Simulation summary

[r²SCAN with HSE06 band edges] Mo4ThRb4O16 (C2/c, no. 15), Mo_Th defect: unpaired electrons (charge +2) = 0.00, unpaired electrons (charge +1) = 1, unpaired electrons (charge 0) = 2, unpaired electrons (charge -1) = 3, unpaired electrons (charge -2) = 2
[DD-RSH-CAM] β-Al2TiO5 (Cmcm), Mg on Al's site: transition level above valence band (0/-1) = 1.89 eV, transition level below conduction band (0/-1) = 4.70 eV